crystal & system & theory & remark & energy barrier for the surface reaction from the adsorbed initial state [eV] \\
\hline
reaction cyclo[C(C(C)(CH))CHCHC(CH2)CHCH]* → cyclo[C(CC)CHCHC(CH2)CHCH]* + CH* on Ru(0001) & - & rev-vdW-DF2 & this method missed its lab check & 0.91 \\
reaction Mo(cyclo[C(CHCH3)CHCHCHCHCH])(PhEt)* → Mo(PhEt)* + cyclo[C(CHCH3)CHCHCHCHCH]* on Mo(321) & PhEt: ethylbenzene & r2SCAN+rVV10//rev-vdW-DF2 & the same calculation in rev-vdW-DF2 missed its lab check; close to its periodic image, so may depend on the cell's size; only an estimate, as no saddle converged & 1.96 \\